Calculated properties

| compound | symmetry | case | functional | result |
|---|---|---|---|---|
| h-BN | P6_3/mmc | phosphorus incorporated on the nitrogen sublattice (P_N) | HSE06 | nearest-neighbour P–B distance, charge state +1 1.82 angstrom; P dopant offset from the lattice site at q = +1 0.96 angstrom; nearest-neighbour P–B distance, charge state 0 1.81 angstrom; P dopant offset from the lattice site at q = 0 0.93 angstrom; nearest-neighbour P–B distance, charge state -1 1.84 angstrom; P dopant offset from the lattice site at q = -1 1.14 angstrom |
| monoclinic B4C | Cm | phosphorus incorporated on the carbon sublattice (P_C), at the 2a Wyckoff position with 6 B nearest neighbours, average distance 1.74 Å | r2SCAN | nearest-neighbour P–B distance, charge state +1 1.81 angstrom; P dopant offset from the lattice site at q = +1 0.11 angstrom; nearest-neighbour P–B distance, charge state -1 1.79 angstrom; P dopant offset from the lattice site at q = -1 0.51 angstrom |